First-principles data

scandium oxyfluoride (ScOF) (Pmmn) / r2SCAN+D4 / magnetization M: 0.00 μ_B/atom
Zr2SI2 (R-3m) / r2SCAN+rVV10 / magnetization M: 0.00 μ_B/atom
CdInMg4 (P4/mmm) / r2SCAN meta-GGA / magnetization M: 0.00 μ_B/atom
Pt2Ti (Immm) / r2SCAN meta-GGA / magnetization M: 0.00 μ_B/atom
ClNbS (P-3m1) / r2SCAN+D4 / magnetization M: 0.00 μ_B/atom
Cd2MgP2 (P-3m1) / r2SCAN meta-GGA / magnetization M: 0.00 μ_B/atom
Ba15SrTi16O48 (R3m) / r2SCAN+rVV10 / magnetization M: 0.00 μ_B/atom
NaHf2N3 (I4/mmm) / HSE06 hybrid DFT / magnetization M: 0.00 μ_B/atom
VCuBe4 (P3m1) / DFT-LDA / magnetization M: 0.00 μ_B/atom
AgSe (R-3m) / r2SCAN+rVV10 / magnetization M: 0.00 μ_B/atom
ZnGa (R-3m) / r2SCAN+rVV10 / magnetization M: 0.00 μ_B/atom
AsCuLi (F-43m) / r2SCAN meta-GGA / magnetization M: 0.00 μ_B/atom